DFT results

Compound & Symmetry & Case & Method & Result \\
\hline
InTaS2 & P-6m2 & - & DFT-PBEsol & logarithmic average phonon frequency ω$_{log}$ 10.6 meV; λ$_{L}$ (clean limit) 68 nm; intrinsic coherence length ξ$_{0}$ 1379 nm; product λ⟨ω²⟩ of EPC constant and mean square phonon frequency 176 meV² \\
CeCo₃B₂ (cerium cobalt boride) & P6/mmm & - & DFT-PBE & net spin moment 0.00 μB/atom \\
Ta$_{4}$VGeC$_{4}$ & P3m1 & - & DFT (r2SCAN) & maximum atomic magnetic moment μ$_{max}$ 0.42 μ_B; magnetization 0.00 T; absolute spin polarisation at the Fermi level 0.0 %; lowest energy among non-FM spin configurations, referenced to FM -6 meV per magnetic atom \\
ThOs$_{2}$Si$_{2}$ & I4/mmm & - & r2SCAN+rVV10 & net spin moment 0.00 μB/atom \\
K$_{2}$NaPdF$_{6}$ & I4/mmm & - & DFT (r2SCAN) & mean atomic volume 14.9 Å³/atom \\
V$_{4}$W$_{3}$Os$_{5}$ & P4/mmm & - & DFT (r2SCAN) & calculated density 16.49 g/cm3; energy of cohesion 7.07 eV/atom; DOS(E$_{F}$) 0.71 per eV per atom \\
Ca$_{2}$Bi$_{2}$TeCl$_{5}$ & R3m & - & r2SCAN+rVV10 & calculated density 4.44 g/cm3; energy of cohesion 3.73 eV/atom \\
Cs$_{2}$NiPdCl$_{6}$ & P$\bar{3}$m1 & - & r2SCAN+U & calculated lowest direct bandgap 1.22 eV \\
ScNi$_{2}$Al & Fm$\bar{3}$m & - & DFT (r2SCAN) & modulus of rigidity (G) 67 GPa; E 174 GPa \\
SrAgP & P6$_{3}$/mmc & element: Sr & PBEsol, harmonic & PBEsol frequency of the lowest zone-center optical mode (imaginary given as negative) 79 cm-1; GGA-PBEsol frequency of the top Gamma-point phonon excluding the LO shift 253 cm-1; minimum phonon wavenumber over wave vectors that double the unit cell (DFT-PBEsol, negative when imaginary) 48 cm-1; most negative imaginary-mode wavenumber calculated with the PBEsol functional (0 if none) 0 cm-1; maximum phonon frequency (PBEsol) 299 cm-1; PBEsol mean phonon frequency ⟨ω⟩ 144 cm-1 \\
NaCl-type LiH & - & - & DFT-PBEsol & calculated lowest direct bandgap 2.73 eV \\
Ta3VC4 & Pm-3m & no spin & DFT (r2SCAN) & mean atomic volume 10.7 Å³/atom \\
NbFeSb & F-43m & - & DFT-PBE & enthalpy of formation -0.34 eV/atom \\
Mn$_{3}$Pd$_{2}$F$_{10}$ & Pnnm & - & r2SCAN+U fit to orders, Monte Carlo & T_N (fit to magnetic configurations) 209 K \\
KRuWO$_{6}$ & P4/nmm & - & DFT (r2SCAN) & maximum atomic magnetic moment μ$_{max}$ 1.19 μ_B; magnetization 0.00 T \\
SiAsH & P3m1 & - & DFT (r2SCAN) & enthalpy of formation -0.05 eV/atom \\
Ba$_{3}$CeTe$_{7}$ & Imm2 & - & hybrid DFT (HSE06) & calculated VBM–CBM gap 0.84 eV \\
BaCa(CO$_{3}$)$_{2}$ & P2$_{1}$/m & - & hybrid DFT (HSE06) & calculated lowest direct bandgap 6.76 eV \\
TlAgF6 & R-3 & - & hybrid DFT (HSE06) & calculated lowest direct bandgap 2.59 eV \\
KLi2P & Fm-3m & - & DFT (r2SCAN) & net spin moment 0.00 μB/atom \\
Ca$_{7}$LaRu & Cmcm & - & DFT (r2SCAN) & mean atomic volume 39.1 Å³/atom \\
LaZn$_{2}$Sb$_{2}$ & P$\bar{3}$m1 & spin polarization neglected & DFT (r2SCAN) & mean atomic volume 26.4 Å³/atom \\
Be$_{2}$BPN$_{4}$ & Pc & - & DFT (r2SCAN) & net spin moment 0.00 μB/atom \\
Ba$_{3}$Hf$_{3}$O$_{6}$(BO$_{3}$)$_{2}$ & P$\bar{6}$2m & - & hybrid DFT (HSE06) & calculated lowest direct bandgap 5.45 eV \\